DFT results

At the LDA level, the (11-20) surface of Ni3Ge2 [P-6m2] (7.7 Å film) shows a DOS within ~0.2 eV of E<sub>F</sub> of 0.598 states/eV per atom.

At the PBE level, the (11-20) surface of ZrTaN2 [P-6m2] (9.2 Å film) shows a mean nearest-neighbour (NN) spacing of 2.144 Å, a film thickness measured between the outermost atomic centers of 7.726 Å and a minimum distance between any two atoms of 2.014 Å.

According to PBEsol, the (101) surface of tetragonal TlInSe2 [I4/mcm] (10.4 Å film) has a surface formation energy of 0.47 J/m^2.

At the GLLB-SC level, a (11-20) slab of trigonal Cd<sub>3</sub>S<sub>2</sub>Se [No. 156] (thickness t = 4.3 Å) shows a calculated lowest direct band-gap energy E<sub>dir</sub> of 3.647 eV.

At the r²SCAN+rVV10 level, a freestanding sheet of rhombohedral BiSbTe<sub>3</sub> [No. 160] (2-layer stack) shows a calculated lowest direct band-gap energy E<sub>dir</sub> of 0.736 eV.

According to r2SCAN, monoclinic ordered W<sub>0.25</sub>Mo<sub>0.75</sub>Se<sub>0.5</sub>Te<sub>1.5</sub> [No. 6] has a calculated band gap E<sub>g</sub> of 0.00 eV.

According to MACE-MPA-0 (machine-learned potential), a (110) slab of tetragonal Ti<sub>2</sub>HfCN<sub>2</sub> [No. 139] (thickness t = 4.4 Å) has a surface formation energy of 1.71 J/m^2.

According to WC, the (100) surface of LiSiNO [Pca21] (5.2 Å film) (remark: doubtful: it includes the strain energy of another functional's geometry) has a surface formation energy of 1.65 J/m^2.